Relaxed structures from a DFT study of C on Al's site in Al7BN8 (Cm)

They can include metastable forms and reference structures, such as a clean host or a free molecule. Learned potentials proposed many of the starting structures, and made any amorphous part.

A periodic cell (Al104B15CN120, charge -4, atomic moments summing to 0.5 μB), relaxed in r2SCAN with forces of up to 0.11 eV/Å left:
240
Lattice="9.7746 -9.1373 5.2844 -9.7746 -9.1373 -5.2844 4.8652 -9.1373 -10.5552" pbc="T T T"
C -1.545 -16.317 -13.372
Al 0.066 -22.841 -13.136
N -1.868 -19.764 -13.067
Al 0.042 -19.764 -13.145
Al -4.442 -16.818 -13.122
Al 0.014 -13.702 -13.14
N -2.577 -17.162 -12.997
N 0.825 -21.309 -12.297
B -2.63 -18.438 -12.276
N 0.666 -18.258 -12.288
N 0.918 -15.165 -12.286
N -4.249 -15.15 -12.261
Al -2.407 -15.031 -12.303
N 2.982 -21.29 -10.687
N 3.006 -15.225 -10.675
N 3.088 -24.273 -10.577
N -1.933 -18.318 -10.604
Al -0.049 -18.261 -10.589
Al -4.908 -15.225 -10.576
Al 0.096 -15.23 -10.586
Al -0.029 -12.178 -10.566
N 3.129 -12.204 -10.552
N -1.922 -12.148 -10.646
Al 0.118 -21.303 -10.545
N 3.133 -18.257 -10.536
N -1.778 -15.195 -10.541
Al 2.487 -19.748 -9.655
N 0.597 -16.764 -9.658
Al 2.479 -16.769 -9.66
Al -2.416 -16.719 -9.696
N 0.599 -13.686 -9.656
Al 2.481 -13.685 -9.662
N 0.593 -10.689 -9.65
Al 2.466 -10.702 -9.686
N 4.914 -25.952 -9.603
Al 2.475 -22.841 -9.649
N 5.497 -22.829 -9.636
N 0.612 -19.754 -9.649
N 5.485 -19.813 -9.63
N -4.3 -16.734 -9.647
N 5.498 -16.725 -9.627
N -4.289 -13.718 -9.632
Al -2.407 -13.717 -9.642
N 5.502 -13.741 -9.635
N 5.478 -10.661 -9.625
Al 4.924 -22.832 -7.87
Al 0.071 -19.798 -7.872
Al 4.943 -19.762 -7.852
Al 9.826 -19.801 -7.856
Al 4.95 -16.759 -7.853
Al 0.054 -16.728 -7.881
Al 9.846 -16.734 -7.856
Al -4.814 -13.676 -7.857
Al 0.065 -13.714 -7.876
Al 4.945 -13.732 -7.863
Al 4.879 -10.761 -7.867
Al 0.077 -10.638 -7.869
N 3.029 -22.9 -7.831
N 7.893 -22.504 -7.767
N 7.916 -19.842 -7.795
N 3.026 -19.636 -7.8
N 3.03 -16.869 -7.808
N -1.861 -16.607 -7.815
N 7.928 -16.61 -7.793
N 7.925 -13.855 -7.79
N -1.853 -13.821 -7.798
N 3.032 -13.611 -7.84
N -6.736 -10.812 -7.834
N 2.984 -10.789 -7.848
Al -4.82 -10.646 -7.841
N -1.838 -10.527 -7.804
N 2.996 -7.439 -7.677
N 0.659 -21.3 -6.994
Al 2.501 -21.304 -6.992
N 5.678 -21.274 -7.015
B 7.332 -21.255 -7.032
N 10.42 -21.315 -6.998
N 0.813 -18.257 -7.027
B 2.45 -18.26 -7.011
N 5.54 -18.257 -6.979
N 10.573 -18.274 -7.026
Al 7.388 -18.237 -6.96
N -4.063 -15.216 -7.019
B -2.432 -15.22 -7.013
N 0.652 -15.226 -7.001
Al 2.496 -15.224 -6.988
N 5.712 -15.249 -7.012
B 7.368 -15.237 -6.998
N 10.429 -15.219 -7.008
B -7.3 -12.178 -6.996
N -4.223 -12.167 -6.989
Al -2.381 -12.166 -6.984
N 0.794 -12.183 -7.032
N 5.524 -12.246 -6.992
Al 7.363 -12.224 -6.972
B 2.439 -12.128 -7.026
N -4.023 -9.125 -7.022
B -2.41 -9.13 -7.008
N 0.681 -9.146 -6.996
Al 2.534 -9.11 -6.969
N 5.537 -9.373 -6.892
N 12.708 -18.344 -5.471
N 2.966 -12.141 -5.527
N 2.976 -18.253 -5.394
N -1.903 -15.222 -5.404
N 7.914 -15.244 -5.401
N -6.794 -12.197 -5.404
N -1.836 -9.158 -5.417
N 2.971 -6.08 -5.355
N 3.137 -21.305 -5.264
Al 5.017 -21.303 -5.257
Al 0.128 -18.271 -5.269
Al 4.879 -18.262 -5.261
Al 9.835 -15.252 -5.259
Al -0.003 -15.224 -5.28
N 3.141 -15.211 -5.257
N -1.74 -12.18 -5.261
Al 0.131 -12.186 -5.262
Al 4.87 -12.209 -5.266
Al -4.9 -12.145 -5.271
N -6.555 -9.241 -5.32
Al 0.046 -9.151 -5.282
Al 0.155 -6.077 -5.26
N 8.039 -18.253 -5.241
Al 9.945 -18.24 -5.239
Al 5.03 -15.224 -5.25
N 8.021 -12.18 -5.25
Al 4.945 -9.184 -5.189
Al -4.774 -9.123 -5.249
N 3.087 -9.15 -5.205
N -4.109 -7.59 -4.464
N 0.615 -19.816 -4.371
Al 2.497 -19.821 -4.368
Al 7.386 -19.741 -4.353
Al -2.386 -16.778 -4.373
N 0.606 -16.726 -4.362
N 10.482 -16.723 -4.351
N -4.265 -13.666 -4.363
Al -2.38 -13.662 -4.366
N 0.631 -13.735 -4.368
N 5.585 -13.697 -4.4
Al 7.434 -13.69 -4.372
N 10.37 -13.707 -4.354
Al 2.519 -13.646 -4.446
Al -2.367 -10.68 -4.37
Al -7.271 -10.552 -4.356
Al -2.292 -7.589 -4.423
N 0.618 -7.634 -4.354
N 0.638 -4.529 -4.356
Al 2.514 -4.522 -4.361
N 5.497 -19.756 -4.345
N 5.501 -16.771 -4.341
Al 7.401 -16.77 -4.346
Al 2.487 -16.694 -4.348
Al 12.602 -16.704 -4.312
N -4.227 -10.681 -4.346
N 0.629 -10.657 -4.342
Al 2.51 -10.662 -4.329
N 5.465 -10.727 -4.299
Al 7.356 -10.711 -4.331
Al 2.499 -7.635 -4.346
N 3.248 -13.24 -2.868
Al -4.595 -7.549 -2.675
Al 0.047 -16.804 -2.582
Al 9.914 -16.759 -2.596
Al 4.963 -16.723 -2.551
Al 0.135 -13.718 -2.57
Al 9.857 -13.687 -2.569
Al 4.995 -13.638 -2.627
Al 0.089 -10.677 -2.568
Al 0.083 -7.598 -2.579
Al 4.962 -7.614 -2.578
Al 0.093 -4.573 -2.586
N -1.849 -16.868 -2.542
N 7.964 -16.864 -2.516
N 3.016 -16.661 -2.499
N -1.805 -13.573 -2.539
N 7.946 -13.575 -2.516
N -1.817 -10.778 -2.524
N 7.939 -10.781 -2.499
Al 4.931 -10.669 -2.535
N 3.022 -10.402 -2.462
N 3.049 -7.695 -2.508
N -1.817 -7.49 -2.538
N -1.808 -4.682 -2.536
N 3.051 -4.436 -2.514
N 0.662 -18.303 -1.727
N 0.815 -15.306 -1.722
B 12.218 -15.315 -1.697
Al -2.373 -15.214 -1.721
N 5.539 -15.185 -1.739
Al 7.385 -15.219 -1.703
N 10.592 -15.213 -1.722
B -2.406 -12.167 -1.72
N 0.681 -12.188 -1.704
N 5.766 -12.161 -1.697
B 7.351 -12.166 -1.688
Al 2.53 -12.091 -1.708
Al -2.362 -9.134 -1.713
N 0.819 -9.121 -1.731
B 2.474 -9.112 -1.725
N 5.547 -9.128 -1.711
Al 7.387 -9.127 -1.713
N 0.675 -6.084 -1.715
Al 2.515 -6.07 -1.696
B -2.391 -6.036 -1.714
Al -2.38 -3.051 -1.721
N 0.832 -3.049 -1.74
Al 2.511 -18.323 -1.646
B 2.345 -15.59 -1.499
N 2.989 -15.08 -0.355
N 7.884 -12.188 -0.098
N 2.991 -9.115 -0.091
Al 4.804 -15.292 -0.004
N 8.067 -15.2 0.01
Al 0.022 -12.195 0.009
N 3.136 -12.168 0.036
Al 5.003 -12.205 0.031
Al 9.775 -12.183 0.006
Al 0.142 -9.13 0.022
Al 4.886 -9.135 0.008
N 8.024 -9.133 0.017
Al 0.023 -6.092 0.003
N 3.149 -6.085 0.032
Al 5.025 -6.077 0.026
Al 0.15 -3.054 0.019
Al -0.009 -0.038 -0.007
Al 0.115 -15.255 0.058
N 5.472 -13.761 0.924
Al 7.361 -13.754 0.915
Al 2.517 -13.75 0.899
Al 2.507 -10.684 0.924
N 5.505 -10.639 0.919
Al 7.383 -10.633 0.906
Al 2.513 -7.574 0.925
N 5.509 -7.631 0.916
Al 2.515 -4.587 0.917
Al 9.85 -10.663 2.696
N 7.933 -10.557 2.733
B 7.332 -9.169 3.586

A periodic cell (Al41B6CN48, charge -2, atomic moments summing to 0.6 μB), relaxed in r2SCAN with forces of up to 0.30 eV/Å left:
96
Lattice="9.7657 0 0.0055 4.8829 -9.1373 0.0027 -0.0177 0 -10.5579" pbc="T T T"
Al 9.972 -9.064 -10.505
N 8.044 -8.927 -10.543
Al 4.909 -6.12 -10.5
Al 9.878 -6.13 -10.514
N 8.013 -3.097 -10.53
Al 4.878 -3.045 -10.541
Al 9.902 -3.038 -10.529
Al 7.355 -1.579 -9.659
N 4.872 -7.667 -9.589
N 10.521 -7.585 -9.58
Al 12.5 -7.572 -9.595
N 5.509 -4.576 -9.648
Al 7.394 -4.634 -9.646
N 10.368 -4.572 -9.617
Al 2.474 -4.525 -9.624
N 5.466 -1.534 -9.635
N 10.388 -1.472 -9.639
Al 2.498 -1.334 -9.603
Al 4.964 -4.589 -7.858
Al 9.847 -1.504 -7.856
Al 4.94 -7.603 -7.81
Al 9.809 -7.643 -7.846
N 3.048 -4.667 -7.797
Al 9.834 -4.555 -7.841
N 7.923 -4.462 -7.808
N 7.924 -1.622 -7.834
Al 4.946 -1.506 -7.847
N 3.048 -1.387 -7.788
N 12.767 -7.453 -7.655
N 7.975 -7.788 -7.564
N 5.705 -9.127 -6.981
B 7.37 -9.054 -6.959
Al 12.259 -9.13 -6.952
N 5.554 -6.084 -6.977
Al 7.404 -6.142 -6.979
N 10.578 -6.08 -6.996
B 12.203 -6.129 -6.955
Al 2.506 -3.027 -6.984
N 5.705 -3.045 -7.03
B 7.348 -3.034 -7.019
N 10.427 -3.027 -6.997
N 5.549 -0.023 -6.966
N 7.861 -3.007 -5.501
N 12.768 -6.088 -5.36
Al 4.894 -6.091 -5.265
Al 9.761 -3.061 -5.275
N 3.152 -3.033 -5.255
Al 5.023 -3.044 -5.257
N 2.974 -0.022 -5.298
Al 4.864 -0.002 -5.261
N 8.014 -6.053 -5.218
Al 9.89 -6.08 -5.248
Al 0.131 -0.007 -5.242
N 8.02 -0.004 -5.226
Al 7.372 -7.565 -4.361
N 10.373 -7.634 -4.352
Al 12.253 -7.64 -4.354
Al 2.547 -4.534 -4.361
Al 7.403 -4.515 -4.412
N 10.46 -4.544 -4.389
Al 7.386 -1.506 -4.357
N 5.487 -7.591 -4.334
N 5.515 -4.591 -4.349
Al 2.487 -1.57 -4.337
N 10.364 -1.567 -4.337
N 5.505 -1.507 -4.343
N 8.107 -4.174 -2.805
Al 4.897 -7.671 -2.571
N 7.914 -7.576 -2.552
Al 9.82 -7.584 -2.578
Al 9.859 -4.504 -2.622
Al 9.795 -1.553 -2.571
Al 4.964 -1.537 -2.564
N 12.773 -7.707 -2.51
Al 5.045 -4.593 -2.548
N 3.099 -4.436 -2.515
N 3.053 -1.67 -2.495
N 7.886 -1.3 -2.505
N 10.56 -9.116 -1.742
N 5.695 -6.196 -1.674
N 10.398 -6.052 -1.738
Al 12.246 -6.049 -1.716
B 2.487 -3.003 -1.692
N 5.563 -3.046 -1.692
Al 7.408 -2.964 -1.719
N 10.652 -3.03 -1.711
N 0.637 -0.045 -1.723
Al 2.478 -0.043 -1.721
B 7.314 -0.003 -1.721
B 7.123 -6.813 -1.387
N 7.802 -0.066 -0.172
N 3.006 -2.946 -0.087
C 7.396 -7.609 -0.048
N 8.002 -6.263 -0.037
N 12.822 -5.979 0.002
Al 9.702 -0.017 -0.007

A periodic cell (Al41B6CN48, charge -2, net moment 1 μB), relaxed in HSE06 with forces of up to 0.32 eV/Å left:
96
Lattice="9.7657 0 0.0055 4.8829 -9.1373 0.0027 -0.0177 0 -10.5579" pbc="T T T"
Al 4.853 -3.053 -10.553
Al 9.876 -9.131 -10.535
Al 4.994 -6.129 -10.506
Al 9.886 -3.081 -10.545
N 10.601 -7.603 -9.765
Al 12.556 -7.602 -9.718
N 5.495 -4.563 -9.651
Al 7.372 -4.577 -9.735
Al 12.21 -4.617 -9.657
Al 7.347 -1.562 -9.69
Al 2.488 -1.449 -9.651
N 4.99 -7.692 -9.6
N 10.32 -4.644 -9.641
N 5.482 -1.566 -9.626
N 10.369 -1.542 -9.627
Al 10.333 -7.551 -7.976
C 8.339 -7.283 -8.038
Al 4.939 -4.582 -7.888
Al 9.791 -4.579 -7.871
Al 9.778 -1.597 -7.876
Al 4.913 -1.504 -7.869
Al 4.938 -7.662 -7.818
N 3.038 -4.717 -7.807
N 7.874 -4.319 -7.835
N 7.88 -1.622 -7.844
N 2.982 -1.462 -7.755
N 12.706 -7.481 -7.713
N 7.537 -8.064 -7.558
B 7.323 -2.993 -7.064
N 10.406 -9.131 -7.003
N 5.522 -6.098 -7.001
B 12.24 -6.072 -6.96
N 10.651 -6.027 -6.978
Al 7.335 -5.893 -6.994
Al 2.466 -3.109 -6.977
N 10.395 -3.083 -6.998
N 5.659 -3.038 -7.036
Al 7.375 -0.036 -6.95
B 2.316 -0.235 -6.895
N 0.697 -0.134 -6.945
N 7.83 -3.003 -5.527
N 12.767 -6.108 -5.382
Al 4.882 -6.112 -5.271
N 7.995 -6.08 -5.28
Al 9.887 -6.093 -5.267
N 3.123 -3.071 -5.26
Al 4.995 -3.056 -5.271
Al 9.73 -3.08 -5.276
N 2.928 -0.071 -5.345
Al 4.843 -0.023 -5.295
Al 0.069 -0.052 -5.205
N 7.971 -0.014 -5.222
N 10.327 -7.655 -4.37
N 5.481 -7.618 -4.358
Al 7.352 -7.585 -4.357
Al 12.226 -7.648 -4.352
Al 2.527 -4.563 -4.361
N 5.502 -4.608 -4.371
N 10.44 -4.566 -4.405
Al 7.386 -4.514 -4.439
N 5.475 -1.516 -4.362
Al 7.358 -1.525 -4.351
Al 2.461 -1.618 -4.322
N 10.342 -1.598 -4.328
N 8.098 -4.163 -2.847
Al 4.921 -7.673 -2.574
Al 9.822 -7.607 -2.569
Al 5.014 -4.594 -2.565
Al 9.854 -4.514 -2.636
Al 9.803 -1.555 -2.555
Al 4.943 -1.546 -2.568
N 12.788 -7.71 -2.533
N 7.886 -7.526 -2.488
N 3.085 -4.454 -2.535
N 3.037 -1.701 -2.519
N 7.889 -1.294 -2.521
N 10.4 -6.064 -1.775
N 5.697 -0.003 -1.765
N 5.727 -6.184 -1.71
Al 12.24 -6.069 -1.723
N 5.55 -3.058 -1.709
B 2.476 -3.037 -1.696
Al 7.397 -2.955 -1.738
N 10.644 -3.049 -1.72
N 0.667 -0.038 -1.732
B 7.326 -0.022 -1.731
Al 2.513 -0.062 -1.632
B 7.238 -6.476 -1.482
N 7.885 -6.008 -0.297
N 7.871 -0.076 -0.208
N 2.978 -3.068 -0.104
Al 9.74 -6.168 -0.034
N 12.906 -6.014 -0.041
N 8.029 -3.043 -0.006
N 3.208 -0.088 -0.004
Al 9.774 -0.058 -0.007

A periodic cell (Al41B6CN48, charge -3), relaxed in HSE06 with forces of up to 0.15 eV/Å left:
96
Lattice="9.7657 0 0.0055 4.8829 -9.1373 0.0027 -0.0177 0 -10.5579" pbc="T T T"
Al 4.85 -3.054 -10.551
Al 9.882 -9.122 -10.528
Al 4.997 -6.13 -10.503
Al 9.882 -3.084 -10.543
N 10.601 -7.601 -9.742
Al 12.576 -7.598 -9.651
N 5.501 -4.56 -9.654
Al 7.382 -4.587 -9.716
Al 12.209 -4.617 -9.652
Al 7.349 -1.556 -9.684
N 5.001 -7.69 -9.599
N 10.318 -4.646 -9.644
N 5.484 -1.566 -9.631
N 10.372 -1.545 -9.63
Al 2.495 -1.443 -9.65
Al 10.185 -7.599 -7.96
C 8.282 -7.306 -7.998
Al 4.928 -4.562 -7.89
Al 9.783 -4.61 -7.869
Al 9.764 -1.628 -7.878
Al 4.922 -1.495 -7.866
Al 5.241 -7.683 -7.811
N 3.033 -4.706 -7.82
N 7.874 -4.267 -7.829
N 7.88 -1.603 -7.848
N 2.996 -1.464 -7.768
N 12.767 -7.46 -7.697
N 7.278 -8.008 -7.593
B 7.32 -2.971 -7.067
Al 12.296 -9.125 -6.96
N 10.652 -6.062 -6.993
B 12.248 -6.119 -6.98
N 5.523 -6.027 -6.988
Al 7.351 -5.889 -7.049
Al 2.468 -3.108 -6.99
N 10.397 -3.111 -7.003
N 5.66 -3.021 -7.033
N 5.562 -0.02 -6.984
N 0.68 -0.232 -6.906
B 2.295 -0.238 -6.93
N 7.832 -2.988 -5.519
N 12.765 -6.107 -5.368
N 2.938 -0.07 -5.353
Al 4.879 -6.103 -5.284
N 8.001 -6.067 -5.296
Al 9.889 -6.099 -5.284
N 3.121 -3.068 -5.265
Al 4.994 -3.055 -5.273
Al 9.733 -3.08 -5.283
Al 4.846 -0.021 -5.298
Al 0.059 -0.061 -5.197
N 7.969 -0.01 -5.208
Al 7.386 -4.514 -4.452
N 10.329 -7.652 -4.364
N 5.482 -7.617 -4.368
Al 7.359 -7.582 -4.391
Al 2.524 -4.561 -4.365
N 5.499 -4.602 -4.362
N 10.436 -4.569 -4.405
N 5.47 -1.517 -4.354
Al 7.352 -1.517 -4.352
Al 12.227 -7.644 -4.349
Al 2.465 -1.607 -4.332
N 10.344 -1.606 -4.317
N 8.087 -4.182 -2.844
Al 4.928 -7.672 -2.581
Al 9.819 -7.606 -2.569
Al 5.01 -4.59 -2.563
Al 9.848 -4.522 -2.637
Al 9.806 -1.558 -2.551
Al 4.939 -1.541 -2.563
N 12.793 -7.71 -2.527
N 7.884 -7.525 -2.506
N 3.077 -4.454 -2.532
N 3.034 -1.701 -2.526
N 7.892 -1.302 -2.518
N 10.403 -6.067 -1.769
N 5.702 -0.001 -1.761
N 5.723 -6.179 -1.717
Al 12.244 -6.075 -1.709
N 5.549 -3.054 -1.707
N 10.641 -3.056 -1.718
B 2.476 -3.046 -1.698
Al 7.398 -2.963 -1.737
N 0.667 -0.038 -1.733
B 7.332 -0.018 -1.722
Al 2.515 -0.059 -1.642
B 7.241 -6.467 -1.497
N 7.887 -6.001 -0.315
N 7.871 -0.07 -0.202
N 2.974 -3.069 -0.109
Al 9.737 -6.179 -0.023
N 12.907 -6.02 -0.027
N 8.026 -3.043 -0.004
N 3.216 -0.093 -0.02
Al 9.771 -0.052 -0.003

A periodic cell (Al41B6CN48, charge -4, net moment 1 μB), relaxed in HSE06 with forces of up to 0.23 eV/Å left:
96
Lattice="9.7657 0 0.0055 4.8829 -9.1373 0.0027 -0.0177 0 -10.5579" pbc="T T T"
Al 9.891 -9.122 -10.521
Al 9.694 -6.213 -10.541
Al 4.993 -6.126 -10.51
Al 4.853 -3.06 -10.545
N 8.007 -3.059 -10.549
Al 9.88 -3.093 -10.532
N 10.642 -7.619 -9.748
N 5.509 -4.567 -9.654
Al 7.394 -4.623 -9.685
Al 7.347 -1.568 -9.676
N 4.957 -7.69 -9.616
Al 12.592 -7.593 -9.643
N 10.309 -4.654 -9.633
Al 12.203 -4.617 -9.643
N 5.484 -1.572 -9.628
N 10.372 -1.544 -9.63
Al 2.498 -1.43 -9.639
C 8.309 -7.213 -8.09
Al 10.152 -7.571 -7.963
Al 5.373 -7.693 -7.853
Al 4.942 -4.569 -7.887
Al 9.762 -4.628 -7.856
Al 9.765 -1.622 -7.871
Al 4.921 -1.489 -7.86
N 3.047 -4.692 -7.824
N 7.864 -4.259 -7.797
N 7.882 -1.592 -7.844
N 3.004 -1.465 -7.771
N 7.248 -8.01 -7.669
N 12.739 -7.445 -7.697
B 7.32 -2.974 -7.057
Al 12.295 -9.103 -6.964
B 12.248 -6.123 -6.987
N 5.533 -6.029 -6.988
N 10.678 -6.045 -6.981
Al 7.382 -5.945 -7.031
Al 2.468 -3.101 -6.994
N 10.393 -3.114 -7.005
N 5.658 -3.018 -7.028
B 2.297 -0.173 -6.97
N 5.558 -0.011 -6.989
N 0.683 -0.229 -6.905
N 7.834 -2.981 -5.508
N 12.776 -6.105 -5.355
Al 4.885 -6.109 -5.293
N 7.996 -6.063 -5.255
Al 9.88 -6.105 -5.292
N 3.116 -3.066 -5.265
Al 4.989 -3.05 -5.274
Al 9.736 -3.082 -5.281
N 2.957 -0.061 -5.325
Al 4.85 -0.013 -5.301
Al 0.063 -0.057 -5.205
N 7.971 -0.008 -5.207
N 5.479 -7.62 -4.362
Al 7.356 -7.587 -4.392
N 10.335 -7.649 -4.357
Al 12.229 -7.641 -4.351
Al 2.52 -4.563 -4.368
N 5.492 -4.597 -4.362
N 10.432 -4.573 -4.398
Al 7.379 -4.51 -4.449
Al 7.351 -1.513 -4.353
Al 2.467 -1.598 -4.339
N 10.344 -1.604 -4.316
N 5.471 -1.517 -4.349
N 8.085 -4.171 -2.844
Al 4.92 -7.674 -2.581
Al 9.815 -7.605 -2.565
Al 4.999 -4.594 -2.567
Al 9.84 -4.532 -2.628
Al 9.802 -1.567 -2.552
Al 4.934 -1.545 -2.561
N 12.789 -7.712 -2.526
N 7.877 -7.535 -2.509
N 3.067 -4.459 -2.531
N 3.029 -1.71 -2.527
N 7.889 -1.306 -2.514
N 5.698 -0.006 -1.763
N 5.712 -6.18 -1.728
N 10.391 -6.072 -1.749
Al 12.233 -6.081 -1.698
N 5.543 -3.06 -1.706
N 10.636 -3.061 -1.712
B 2.472 -3.05 -1.692
Al 7.394 -2.969 -1.723
Al 2.512 -0.064 -1.652
N 0.663 -0.045 -1.737
B 7.327 -0.027 -1.716
B 7.236 -6.466 -1.512
N 7.879 -5.988 -0.353
N 7.87 -0.091 -0.205
N 2.974 -3.069 -0.106
N 12.908 -6.007 -0.028
N 3.226 -0.108 -0.041
Al 9.762 -0.058 -0.008

A periodic cell (Al41B6CN48, charge -5), relaxed in HSE06 with forces of up to 0.19 eV/Å left:
96
Lattice="9.7657 0 0.0055 4.8829 -9.1373 0.0027 -0.0177 0 -10.5579" pbc="T T T"
Al 9.926 -9.135 -10.524
Al 4.99 -6.112 -10.528
Al 4.869 -3.075 -10.53
N 7.994 -3.084 -10.519
Al 9.859 -3.124 -10.529
Al 9.565 -6.289 -10.397
N 4.926 -7.687 -9.663
N 10.684 -7.664 -9.707
Al 7.351 -1.577 -9.673
N 10.374 -1.559 -9.656
Al 2.504 -1.457 -9.732
Al 12.604 -7.593 -9.641
Al 7.413 -4.7 -9.609
N 10.298 -4.666 -9.605
N 5.516 -4.576 -9.632
Al 12.188 -4.625 -9.623
N 5.492 -1.58 -9.619
C 8.288 -6.93 -8.341
Al 10.054 -7.497 -7.964
N 7.247 -7.941 -7.942
Al 5.315 -7.623 -7.897
Al 4.964 -4.537 -7.868
Al 9.736 -1.618 -7.903
N 2.985 -1.419 -7.864
Al 4.919 -1.431 -7.86
N 3.068 -4.641 -7.812
Al 9.751 -4.623 -7.832
N 7.86 -1.544 -7.834
N 12.822 -7.402 -7.68
N 7.862 -4.192 -7.745
B 2.185 -0.112 -7.523
N 10.382 -9.069 -6.959
Al 12.268 -9.043 -6.965
B 12.28 -6.097 -6.969
N 5.57 -6.005 -6.978
N 10.719 -6.029 -6.964
Al 7.427 -5.928 -7.018
N 10.396 -3.081 -7.002
Al 2.469 -3.045 -6.997
N 5.645 -2.963 -7.02
B 7.329 -2.932 -7.036
N 0.7 -0.185 -7.024
N 7.853 -2.944 -5.497
Al 4.918 -6.081 -5.289
Al 9.912 -6.088 -5.273
N 12.814 -6.068 -5.348
Al 9.751 -3.065 -5.271
N 3.129 -3.023 -5.267
Al 5.005 -3.012 -5.263
Al 0.15 -0.031 -5.266
Al 9.747 -9.109 -5.202
N 12.905 -9.119 -5.226
N 8.02 -6.046 -5.233
N 3.085 0 -4.91
N 5.494 -7.596 -4.372
N 5.509 -4.565 -4.362
N 10.453 -4.552 -4.385
Al 2.538 -4.533 -4.365
Al 7.398 -4.478 -4.45
N 10.416 -7.595 -4.323
Al 12.286 -7.613 -4.343
Al 7.382 -7.548 -4.308
Al 2.495 -1.571 -4.279
N 10.361 -1.58 -4.332
N 5.533 -1.509 -4.331
Al 7.397 -1.484 -4.345
N 8.118 -4.128 -2.861
Al 4.927 -7.674 -2.592
Al 4.995 -4.584 -2.571
Al 9.851 -4.547 -2.601
Al 9.819 -1.569 -2.56
Al 4.947 -1.546 -2.558
N 12.807 -7.707 -2.511
Al 9.825 -7.586 -2.544
N 7.877 -7.485 -2.468
N 3.07 -4.471 -2.529
N 3.039 -1.762 -2.48
N 7.911 -1.303 -2.505
N 5.679 -6.167 -1.752
N 0.685 -0.042 -1.751
N 5.715 -0.007 -1.762
N 10.37 -6.076 -1.677
Al 12.21 -6.084 -1.678
B 2.485 -3.056 -1.682
N 5.555 -3.063 -1.693
N 10.639 -3.064 -1.701
Al 7.407 -2.977 -1.705
Al 2.537 -0.049 -1.686
B 7.344 -0.033 -1.713
B 7.216 -6.436 -1.536
N 7.833 -5.912 -0.42
N 7.879 -0.107 -0.211
N 2.984 -3.095 -0.104
N 3.262 -0.112 -0.078
N 12.903 -5.996 -0.017
Al 9.764 -0.069 -0.031

A periodic cell (Al41B6CN48, charge -2, net moment 1 μB), relaxed in DD-RSH-CAM with forces of up to 0.56 eV/Å left:
96
Lattice="9.7657 0 0.0055 4.8829 -9.1373 0.0027 -0.0177 0 -10.5579" pbc="T T T"
Al 9.874 -9.131 -10.534
Al 4.98 -6.128 -10.508
Al 9.881 -3.078 -10.545
N 10.588 -7.599 -9.761
Al 12.547 -7.608 -9.722
N 5.492 -4.565 -9.653
Al 7.368 -4.575 -9.74
Al 12.21 -4.617 -9.661
Al 7.346 -1.561 -9.686
Al 2.488 -1.454 -9.65
N 4.964 -7.689 -9.6
N 10.322 -4.638 -9.642
N 5.484 -1.568 -9.629
N 10.368 -1.541 -9.628
Al 10.319 -7.55 -7.971
C 8.324 -7.268 -7.998
Al 4.935 -4.581 -7.89
Al 9.799 -4.57 -7.872
Al 9.781 -1.593 -7.875
Al 4.914 -1.507 -7.871
Al 4.927 -7.657 -7.818
N 3.037 -4.721 -7.812
N 7.88 -4.311 -7.837
N 7.883 -1.618 -7.844
N 2.985 -1.481 -7.756
N 12.703 -7.481 -7.711
N 7.574 -8.106 -7.549
B 7.331 -2.993 -7.062
N 10.407 -9.135 -7.003
N 5.525 -6.098 -7.003
B 12.235 -6.078 -6.959
N 10.652 -6.025 -6.98
Al 7.335 -5.868 -6.987
Al 2.469 -3.116 -6.977
N 10.399 -3.079 -6.997
N 5.66 -3.039 -7.036
Al 7.372 -0.036 -6.951
B 2.321 -0.245 -6.895
N 0.699 -0.132 -6.947
N 7.833 -3.002 -5.529
N 12.772 -6.11 -5.381
Al 4.886 -6.111 -5.271
N 7.997 -6.072 -5.273
Al 9.888 -6.093 -5.267
N 3.124 -3.073 -5.261
Al 4.996 -3.058 -5.271
Al 9.731 -3.081 -5.276
N 2.929 -0.082 -5.335
Al 4.842 -0.021 -5.293
Al 0.07 -0.05 -5.209
N 7.972 -0.015 -5.224
N 10.329 -7.653 -4.37
N 5.481 -7.619 -4.358
Al 7.351 -7.587 -4.359
Al 12.23 -7.65 -4.353
Al 2.53 -4.565 -4.365
N 5.507 -4.607 -4.367
N 10.446 -4.567 -4.408
Al 7.389 -4.507 -4.434
N 5.475 -1.518 -4.364
Al 7.357 -1.522 -4.353
Al 2.459 -1.624 -4.32
N 10.339 -1.597 -4.33
N 8.115 -4.136 -2.858
Al 4.923 -7.675 -2.574
Al 9.824 -7.606 -2.568
Al 5.009 -4.593 -2.564
Al 9.861 -4.508 -2.64
Al 9.803 -1.552 -2.557
Al 4.942 -1.546 -2.569
N 12.793 -7.702 -2.539
N 7.886 -7.531 -2.487
N 3.085 -4.461 -2.541
N 3.037 -1.703 -2.521
N 7.888 -1.294 -2.521
N 10.402 -6.06 -1.779
N 5.698 -0.004 -1.764
N 5.726 -6.185 -1.706
Al 12.242 -6.07 -1.728
N 5.552 -3.058 -1.71
B 2.473 -3.03 -1.694
Al 7.398 -2.953 -1.74
N 10.645 -3.046 -1.717
N 0.666 -0.039 -1.728
B 7.323 -0.037 -1.729
Al 2.513 -0.067 -1.632
B 7.239 -6.48 -1.476
N 7.889 -5.998 -0.305
N 7.866 -0.081 -0.21
N 2.977 -3.07 -0.106
Al 9.742 -6.162 -0.041
N 12.895 -6.018 -0.041
Al 4.867 -3.053 0.003
N 8.024 -3.04 -0.008
N 3.211 -0.103 -0.009
Al 9.766 -0.056 -0.007
